trigonal Ta2C (P-3m1), boron interstitial defect (B_i), another low site, B takes a site of C and pushes that atom out, B next to 6 Ta and 1 C, host C displaced off the lattice sites, 0.11 Å from the nearest ideal C site; DFT-r2SCAN; shortest B-Ta distance 2.18 Å; shortest B-C distance 2.56 Å